Crystal & Space group & Theory & Absorption cross section per particle volume (C_abs/V) for a small sphere immersed in water, 400 to 700 nm [μm²/μm³] & Absorption cross section per particle volume (C_abs/V) for a small sphere immersed in water, 700 to 1350 nm [μm²/μm³] \\
\hline
Sr3PdSn3Bi2 & P-62m, No. 189 & r2SCAN+rVV10 & 15 & 9.7 \\
ScMnSi & P4/nmm, No. 129 & DFT (r2SCAN) & 16 & 4.9 \\